Simulation summary

When substitutional manganese on the cadmium site in CdNaO2 [R-3m, No. 166] (25% Mn-doped) is calculated with r2SCAN, the total spin magnetic moment of the cell is 1 Bohr magnetons and the maximum atom-resolved spin moment is 2.766 Bohr magnetons. When Ga substituting for W in WMoS2Se2 [P-6m2] (1 in 4) is calculated with PBE0 (remark: doubtful), the total spin magnetic moment of the cell is 0.500 Bohr magnetons and the maximum atom-resolved spin moment is 0.133 Bohr magnetons. We ran PBE on W substituting for I in AgIO3 [P63] (16.7% W) and found that its total spin magnetic moment of the cell is 0.971 Bohr magnetons and its maximum atom-resolved spin moment is 0.054 Bohr magnetons. When substitutional arsenic on the sulfur site (next to 3 Ti) in TiSnS4 [P-3m1, No. 164] (6.25% As-doped) is calculated with PBE+D3(BJ) (remark: doubtful), the total spin magnetic moment of the cell is 0.078 Bohr magnetons and the maximum atom-resolved spin moment is 0.014 Bohr magnetons. We ran PBEsol on substitutional scandium on the titanium site (site 1 of 2) in Ti3SrBa2O9 [Pm, No. 6] (site fraction 1/6) (remark: doubtful) and found that its total spin magnetic moment of the cell is 0.473 Bohr magnetons and its maximum atom-resolved spin moment is 0.055 Bohr magnetons. When a neutral missing bromine atom in ordered KBr0.5Cl0.5 [P4/mmm, No. 123] (32 atoms/cell) is calculated with PBEsol, the total spin magnetic moment of the cell is 1 Bohr magnetons and the maximum atom-resolved spin moment is 0.017 Bohr magnetons. We ran PBE on a neutral missing tungsten atom in WPtCu2O6 [R-3, No. 148] (40 atoms/cell) (remark: doubtful: the moment doesn't fit the electron count, so bands are partly filled on this k-mesh) and found that its total spin magnetic moment of the cell is 2.591 Bohr magnetons and its maximum atom-resolved spin moment is 0.210 Bohr magnetons. We ran PBEsol on a neutral missing oxygen atom (site 3 of 3) in V2CuO6 [P-1, No. 2] (36 atoms/cell) (remark: doubtful) and found that its total spin magnetic moment of the cell is 2 Bohr magnetons.